ordered MoS0.5Te0.25Se1.25 in Pm, No. 6 was studied in r²SCAN+rVV10+SOC (remark: doubtful), where its electron effective mass equals 0.70 electron masses.
The (100) surface of Sr2CuGe2O7 in P-42_1m, No. 113 (8.3 Å film) was studied in r2SCAN, where its electron affinity equals 3.7 eV.
CoRuNi2Si2 in Pmn21 was studied in r2SCAN, where its density equals 8.050 g/cm³, its mean distance to the nearest neighbour equals 2.311 Å, its lattice constant a equals 3.683 Å, its lattice constant b equals 5.374 Å, its lattice constant c equals 6.952 Å and its mean distance from Co to its 13 nearest neighbours equals 2.617 Å.
Within HSE06, PtCd2Ag2 in Cm is found to have a calculated band gap of 0.0 eV.
Pb substituting for Na in CsRbNa2Se2 in P4mm (1 in 8) was studied in LDA, where its net spin moment of the cell equals 0.924 μB and its largest spin moment on one atom equals 0.321 μB.
Within PBEsol, a neutral barium monovacancy in NaBaBO3 in C2/m, No. 12 (48-atom cell, from the pure elements) is found to have a formation energy of 8.3 eV.
Neutral gallium on the tin site in CuGaSnSe4 (copper gallium tin selenide) in I-4, No. 82 (35-atom cell, from the pure elements) was studied in rev-vdW-DF2 (remark: doubtful: it includes the strain energy of another functional's geometry), where its formation energy equals -0.4 eV.
Within LDA, a tin-for-arsenic substitution (site 2 of 2) in In7P3As4 in R3, No. 146 (1 in 8) (remark: doubtful) is found to have a net spin moment of the cell of 0.015 μB and a largest spin moment on one atom of 0.004 μB.
WGe2 in I4/mmm was studied in r2SCAN, where its calculated band gap equals 0.0 eV.
Within r2SCAN, Pr2NBi in P4/nmm, No. 129 is found to have a density of states within about 0.2 eV of the Fermi level of 1.591 states/eV per atom, a spin polarisation near the Fermi level of 98.28 % and a largest spin moment on one atom of 1.969 μB.
Within r²SCAN+rVV10, intermetallic MoPtNi2 in I4/mmm, No. 139 is found to have a density of states within about 0.4 eV of the Fermi level of 0.800 states/eV per atom.
The (11-20) surface of MnHgSe2 (manganese mercury selenide) in R-3m, No. 166 (8.4 Å film) was studied in r2SCAN, where its surface energy equals 0.5 J/m².
The (001) surface of intermetallic NiAuSn4 in P2_1/c, No. 14 (9.9 Å film) was studied in PBEsol, where its work function equals 4.3 eV.
A neutral P-on-Sn antisite (3-fold site) in Sn3P4 in R-3m (28-atom cell) was studied in LDA, where its density of states within about 0.4 eV of the Fermi level equals 0.320 states/eV per atom.
The (100) surface of SrMgAg in Pnma (7.7 Å film) was studied in HSEsol, where its work function equals 3.3 eV.
Sc3Pd2Al3Si in P-62m was studied in PBEsol, where its density of states within about 0.2 eV of the Fermi level equals 0.430 states/eV per atom, its shear modulus (Hill average) equals 59.19 GPa, its Young's modulus (Hill average) equals 150.7 GPa, its elastic constant C11 equals 195.7 GPa, its elastic constant C12 equals 68.60 GPa and its elastic constant C13 equals 80.99 GPa.
A gold-for-nickel substitution in NiCo2Ge2 (nickel cobalt germanide) in P-6m2, No. 187 (1 in 6) was studied in PBEsol (remark: not the ground state), where its substitution energy equals 2.3 eV.
intermetallic Ta2Co3Au2 in R-3m, No. 166 was studied in MACE-MPA-0 (machine-learned potential) (remark: without LO-TO splitting), where its highest zone-center phonon equals 211 cm⁻¹.
A neutral carbon monovacancy (next to 4 Nb and 2 Ti) in TaNb4TiC3 (tantalum niobium titanium carbide) in Cm, No. 8 (36-atom cell) was studied in PBEsol, where its density of states within about 0.4 eV of the Fermi level equals 0.500 states/eV per atom.
Within BEEF-vdW, the (0001) surface of intermetallic Ti4Ir2Co in R-3m, No. 166 (13.8 Å film) (remark: doubtful: it includes the strain energy of another functional's geometry) is found to have a surface energy of 1.4 J/m².
ordered LaZr0.75Ti0.25Si in I-42m, No. 121 was studied in PET-OMAD-S (machine-learned potential), where its shear modulus (Hill average) equals 27.39 GPa, its Young's modulus (Hill average) equals 72.67 GPa, its highest zone-centre vibration of the computed cell equals 285.1 cm⁻¹, its energy of mixing from LaZrSi and LaTiSi in the P4/nmm structure equals 4.532 meV/atom and its Poisson's ratio (Hill average) equals 0.327.
Within PBEsol, neutral copper on the platinum site in intermetallic Pt2NiAgCu8 in P2/m, No. 10 (24-atom cell) is found to have a density of states within about 0.4 eV of the Fermi level of 0.505 states/eV per atom.
A neutral mercury monovacancy in ordered Mg0.5Hg0.5Te in P-4m2, No. 115 (32-atom cell, from the pure elements) was studied in MACE-MPA-0 (machine-learned potential), where its formation energy equals 1.0 eV.
Within r2SCAN, BaAgSi in P63/mmc is found to have a density of states within about 0.2 eV of the Fermi level of 0.760 states/eV per atom.
InAl5P2Sb4 in P1, No. 1 was studied in r2SCAN, where its lattice constant a equals 4.240 Å, its lattice constant b equals 8.516 Å and its lattice constant c equals 9.500 Å.
Ga2AlSb3 (gallium aluminum antimonide) in P6_3mc, No. 186 was studied in PBEsol, where its formation energy equals -0.1 eV per atom.
Cs4Cl3F in Pm-3m, No. 221 was studied in PBEsol, where its mean electronic relative permittivity equals 2.451, its long-wavelength refractive index (mean over directions) equals 1.565 and its birefringence (extraordinary less ordinary index) equals 0.000.
Within r2SCAN, a neutral indium monovacancy (next to 6 Ag and 6 In) in intermetallic Au3Ag7In2 in P3m1, No. 156 (48-atom cell) is found to have a mean outward shift of the defect site's first shell of neighbours of -0.038 Å and a largest shift of a host atom of 0.084 Å.
Within HSE06, a selenium-for-phosphorus substitution in HgAsP in R3m, No. 160 (1 in 16) (remark: doubtful: a missing or small moment may come from starting with too little spin, or none) is found to have a calculated gap between filled and empty levels of 0.000 eV.
Within r2SCAN, a neutral Cl vacancy in KCdBiCl6 in P312 (27-atom cell) is found to have a net spin moment of the cell of 1 μB and a largest spin moment on one atom of 0.379 μB.
Within PBEsol+D3, the (11-20) surface of CsPo in P6_3/mmc, No. 194 (9.3 Å film) is found to have a calculated band gap of 0.0 eV.
Within LDA, intermetallic CaMg3Zn in P2_1/m, No. 11 is found to have a density of states within about 0.2 eV of the Fermi level of 0.522 states/eV per atom.